Computed values

A surface Si atom (bonded to 3 Si, and to Si of the adsorbate; 0.4 Å below the adsorbate-free surface's top heavy atom) beside intact adsorbed SiH2(NEt2)2 on Si(100)-p(2×2) (clean, buckled dimers) (coverage 0.42 × 10¹⁴ cm⁻²) was studied in PBEsol ΔSCF on r²SCAN+rVV10 geometries (remark: its lab check passed, but had no case like this; partly dissociated, with a bond stretched by over 18%; at best metastable, as a reacted form is lower), where its core-level Si 2p3/2 binding energy (from the vacuum level of the adsorbate-free surface, calibrated to one measured line) equals 104.31 eV and its core-level Si 2p3/2 binding-energy shift (relative to the substrate's own line) equals -0.03 eV.

A Ga atom (bonded to 4 O; 3.96 Å from the defect) at interstitial H (charge -1; as a hydroxyl; nearest metals Ga at 2.3 Å, Ga at 2.5 Å, Ga at 2.5 Å, Ga at 2.9 Å and In at 3.3 Å) in a-InGaZnO (In:Ga:Zn = 1:4:1) was studied in r2SCAN (remark: such values missed their lab check; a learned potential made the glass; metals trap two of the electrons, and in HSE06 such forms are almost never as stable as charge +1; includes a lasting rearrangement of the glass), where its quadrupole coupling C_Q of ⁷¹Ga equals -12.5 MHz and its field-gradient asymmetry η equals 0.72.

A vacancy of C next to interstitial H in 3C-SiC (F-43m) (3C polytype, charge 0, C2v symmetry, atom: the defect's H, with 2 Si as neighbours) was studied in r2SCAN, where its bond angle Si-H-Si equals 162 degrees.

oxygen vacancy in amorphous In–Si–Zn–O (In:Si:Zn = 3:1:2) (averaged across sites, E_F at the CBM, relative to half the O2 energy) was studied in HSE06 (relaxed in HSE06) (remark: a learned potential made the glass; not checked against measurements), where its formation energy (charge +2) equals 3.03 eV.

Within HSE06 on r²SCAN geometries, an In atom (bonded to 5 O; to 6 O without the defect; 3.01 Å from the defect) at an O vacancy (charge 0; the missing O was bonded to 2 In and 1 Zn; nearest metals Zn at 1.7 Å, In at 2.1 Å, In at 2.5 Å, Zn at 2.7 Å and In at 3.0 Å) in amorphous InZnO_x (In/Zn = 5/1) (remark: such values missed their lab check, which had only other elements; a learned potential made the glass; it may ionize in a larger cell) is found to have a quadrupole coupling C_Q of ¹¹⁵In of 185 MHz.

an V atom occupying an Hf site in amorphous Hf41Si11N48 (mean value over the sites sampled) was studied in RPBE on r²SCAN geometries (remark: not checked against measurements; a learned potential made the glass; sites were chosen for an easy hop of the host's atom), where its barrier to hop into a neighbouring Hf vacancy equals 0.93 eV.

Within r2SCAN, an O atom (bonded to 4 Zn; 2.69 Å from the defect) at interstitial H (charge +1; as a hydroxyl; nearest metals Zn at 2.3 Å, Zn at 2.5 Å, Zn at 2.5 Å, Zn at 2.5 Å and In at 2.6 Å) in amorphous In-Zn oxide (In:Zn = 1:3) (remark: not checked against measurements; a learned potential made the glass; without the cell's charged background, about 0.2 eV higher per unit of positive charge; with the core hole its sign may differ) is found to have an initial-state O 1s binding-energy shift (relative to its element's mean in the defect-free film) of -0.15 eV and an initial-state O 1s binding-energy shift (relative to the same atom without the defect) of 0.10 eV.

A complex of Zn at the Ga position and Fe at the Ga position in wurtzite GaN (charge -1, spin 5/2, about Cs symmetry, nucleus: Ga with 4 N at 1.91 to 1.96 Å, 3.19 Å from the atom with the most spin, mean of 2 alike) was studied in r²SCAN on HSE06 geometries, where its quadrupole coupling eQVzz/h of ⁶⁹Ga equals -10.6 MHz and its net spin on the atom (in its Voronoi cell) equals 0.010 electrons.

Within harmonic transition-state theory on rev-vdW-DF2, the reaction MoCp2Cl2* + H* → MoCpCl2* + CpH* on Mo(110) precovered with 11.4 H per nm² (surface cell area 1.75 nm²) (remark: this method missed its lab check on clean surfaces' barriers; an adsorbed state may be short-lived; only an estimate, as no saddle converged; may be too fast, as any rise to the separated fragments isn't counted) is found to have a log10 of the forward rate constant in s⁻¹ (200 °C, per site at unit coverages) of 4.7, a log10 of the forward rate constant in s⁻¹ (300 °C, per site at unit coverages) of 6.4 and a log10 of the forward rate constant in s⁻¹ (400 °C, per site at unit coverages) of 7.6.

layered hexagonal ZnO, held flat, with Hf substituted on 4.17% of cation sites and 4.17% of cation sites left vacant for charge compensation (σ = 0, single SQS configuration, Zn44Hf2O48) was studied in PBEsol (remark: not checked against measurements), where its energy relative to the wurtzite phase equals 83.4 meV per formula unit.

Within HSE06, Nb on Sb's site in stibnite Sb2S3 (Pnma) (on the 4c site with 5 S neighbours at a mean 2.70 Å) (remark: less sure for a partly filled d or f shell; a charge may not be stable; the carriers may be the host's own) is found to have a transition level above valence band (-2/-4) of 1.64 eV and a transition level below conduction band (-2/-4) of 0.20 eV.

the bond scission of adsorbed CH2CHCH that gives CHCHCH* and H* on rhodium (100) was studied in RPBE//rev-vdW-DF2, where its activation barrier from the adsorbed reactant equals 0.30 eV.

Within DD-r²SCAN, a complex of H in an interstitial position and Fe at the Ga position in β-Ga2O3 (C2/m) (most stable geometry for each charge state) (remark: the pair may not be bound; the supercell may bias an open shell's anisotropy; not checked against measurements) is found to have a lowest principal value of the elastic dipole (positive if it expands the crystal) (charge +2, Fermi level at the valence band top) of -0.9 eV, a middle principal value of the elastic dipole (positive if it expands the crystal) (charge +2, Fermi level at the valence band top) of 4.2 eV and a highest principal value of the elastic dipole (positive if it expands the crystal) (charge +2, Fermi level at the valence band top) of 5.4 eV.

A Zn atom (neighbours O at 1.87, 1.98, 2.00 and 2.47 Å; nearest metal Zn at 2.87 Å; 3.32 Å from the defect) at an O vacancy (charge +2; the missing O was bonded to 3 Ga; nearest metals Ga at 2.3 Å, Ga at 2.3 Å, Ga at 2.9 Å, Ga at 3.0 Å and Zn at 3.3 Å) in amorphous GaZnO_x (Ga/Zn = 5/1) was studied in HSE06 ΔSCF on r²SCAN geometries (remark: not checked against measurements; a learned potential made the glass; includes a lasting rearrangement of the glass; without the cell's charged background, about 0.2 eV higher per unit of positive charge), where its core-level Zn 2p binding-energy shift (relative to its element's mean in the defect-free film) equals 0.57 eV.

the reaction AlClF2* → AlClF* + F* on Al-terminated D023-ZrAl3(110) was studied in harmonic transition-state theory on optB88-vdW//rev-vdW-DF2 (remark: the same calculation in rev-vdW-DF2 missed its lab check on barriers), where its log10 of the forward rate constant in s⁻¹ (200 °C) equals 7.7, its log10 of the forward rate constant in s⁻¹ (300 °C) equals 8.7, its log10 of the forward rate constant in s⁻¹ (400 °C) equals 9.4, its log10 of the backward rate constant in s⁻¹ (300 °C, per site at unit coverages) equals 10.8 and its log10 of the reaction probability per collision from the gas (300 °C) equals 0.0.

Within r2SCAN, a complex of N at the P position and Mg at the Ga position in zincblende GaP (charge -1, C3v symmetry, local vibrational mode: the 2nd highest of 3, mainly a stretch of Mg-N) is found to have a share of the mode's kinetic energy (on the defect's N) of 0.81, a share of the mode's kinetic energy (on the defect's Mg) of 0.14 and an angle of the motion from a ⟨111⟩ direction (for the defect's N) of 1 degrees.

CH3CH(CH3)OH* → CH3C(CH3)OH* + H* on Ru(0001) at a DMBD precoverage of 1.3 nm⁻² (1.59 nm² cell, dmbd: 2,3-dimethylbutadiene) was studied in RPBE//rev-vdW-DF2 (remark: the reactant is unbound in this method, so this means little), where its activation barrier from the adsorbed reactant equals 1.17 eV.

A complex of Y at the Hf position and Sr at the Hf position in HfO2 (Pca2_1) (charge 0, spin 1/2, about C1 symmetry, nucleus: O with 2 Hf at 2.10 to 2.12 Å, 1 O at 2.33 Å and 1 Sr at 2.47 Å, with the most spin) was studied in HSE06 (remark: a lower, rearranged state exists; the electron may be partly the host's own), where its isotropic ¹⁷O hyperfine coupling a equals -50.6 MHz, its axial ¹⁷O hyperfine coupling b (A∥ = a + 2b) equals -109 MHz, its quadrupole coupling eQVzz/h of ¹⁷O equals -12.1 MHz, its field-gradient asymmetry η equals 0.21, its net spin on the atom (in its Voronoi cell) equals 0.705 electrons and its net s spin on the atom (in its PAW sphere) equals 0.011 electrons.

Within HSE06, an O vacancy in zircon (ZrSiO4) (charge +1, spin 1/2, about Cs symmetry, nucleus: O with 1 Si at 1.63 Å and 2 Zr at 2.16 to 2.23 Å, 3.51 Å from the atom with the most spin, mean of 2 alike) (remark: this charge is never the stable one) is found to have a net p spin on the atom (in its PAW sphere) of 0.010 electrons.

Within ωB97M-V//ωB97X-D3(BJ), the gas-phase dissociation ScCl2(NHtBu)⁺ (rearranged) → ScCl2 + NHtBu⁺ (rearranged) (remark: not checked against measurements; unsure, as CCSD(T) disagrees) is found to have a dissociation energy at 0 K of 0.75 eV.

Within ωB97M-V//ωB97X-D3(BJ), the gas-phase dissociation AsH(NEtMe)2⁻ → As(NEtMe)2 + H⁻ (remark: not checked against measurements; the ion is at best metastable) is found to have a dissociation energy at 0 K of 1.55 eV.

CH2NH2(ads) → CHNH2(ads) + H(ads) on RuAl(110) with mixed Al/Ru termination was studied in RPBE//rev-vdW-DF2, where its activation barrier from the adsorbed reactant equals 0.38 eV.

the transition state of the gas-phase ligand exchange NbCp(CO)4 + AlH3 → NbH(CO)4 + AlH2Cp (spin multiplicity 1, reaction step 1/2) was studied in ωB97X-D3(BJ), where its Nb-C distance (bond that the reaction breaks) equals 2.48 Å, its Nb-C Mayer bond order (bond that the reaction breaks) equals 1.27, its Al-H distance (bond that the reaction breaks) equals 1.62 Å, its Al-H Mayer bond order (bond that the reaction breaks) equals 0.69, its Nb-H distance (bond that the reaction forms) equals 2.26 Å and its Nb-H Mayer bond order (bond that the reaction forms) equals 0.20.

A Hf atom (in a molecule with no bond to the surface; bonded to 3 N and 5 C) of intact adsorbed HfCp(NMe2)3 on trimethylsilylated α-cristobalite SiO2(101) (2.4 OSiMe3/nm², 2.4 OH/nm²) (coverage 0.61 × 10¹⁴ cm⁻²) was studied in r²SCAN on r²SCAN+rVV10 geometries (remark: one of several forms of this termination), where its Bader charge of Hf (ground state) equals 2.27 e, its Bader charge of Hf (with the core hole, counting its charge) equals 2.22 e and its adsorbate's gain of Bader electrons with the core hole (which overstates the charge transfer) equals 0.06.